DFT (LDA) gives the (010) facet of AgBa2Cu in P21/m (9.3 Å slab) a workfunction of 1.7 eV. DFT (r2SCAN) predicts that the (010) surface of Fe5Ni6Cu in Cmmm (10.5 Å film) has a workfunction of 4.7 eV. DFT (PBEsol) gives the (10-10) surface of Ag5Al in P-62m (4.3 Å film) (remark: doubtful) a workfunction of 4.3 eV. TM predicts that a (001)-oriented slab of CmAs (approx. 12 Å thick, with Sn on the outermost Cm sites) has a workfunction of 5.0 eV. BEEF-vdW gives the (110) facet of PtRhRu2 in P4mm (3.8 Å slab) a workfunction of 5.4 eV. HISS gives the (110) facet of BRh2Zn in Cmcm (11.2 Å slab) a workfunction of 4.0 eV. r²SCAN-L predicts that the (0001) surface of TaSn2 in P6422 (9.8 Å film) has a workfunction of 4.2 eV. DFT (PBEsol) gives the (010) surface of Hf6In5Sb in Cmmm (6.6 Å film) a workfunction of 4.1 eV. DFT (PBEsol) predicts that the (11-20) facet of Co3PtRh in R3m (7.8 Å slab) has a workfunction of 4.8 eV. hybrid DFT (HSE06) predicts that the (110) facet of Al2RhTa in P4/mmm (8.3 Å slab) has a workfunction of 4.3 eV. hybrid DFT (HSE06) gives the (110) facet of Ag2Ba2Ca3 in C2/m (8.4 Å slab) a workfunction of 2.5 eV. r²SCAN+D3(BJ) predicts that an atomically thin sheet of alpha-triniobium octabromide (1L) (remark: doubtful) has a workfunction of 4.5 eV.